Crystal & Case & Functional & Remark & Reacting N-H distance at the transition state [Å] & Reacting O-H distance at the transition state [Å] & Reacting Hf-O distance at the transition state [Å] \\
\hline
amorphous HfO2 with 6.7 OH per nm² & reaction Hf(NEtMe)4 → HfC12H32N4(H)* (in which the surface's O-H bond parts, with what it took from the surface in brackets; Hf(NEtMe)4 = tetrakis(ethylmethylamido)hafnium) at a full inhibitor layer of butylphosphonic acid (bound by BuPO3H2 + OH* → PC4H10O3* + H2O; 3.3 per nm²), 1.19 nm² cell & r²SCAN+rVV10 & an unconfirmed saddle; one patch of a glass that a learned potential made & 1.33 & 1.28 & 4.62 \\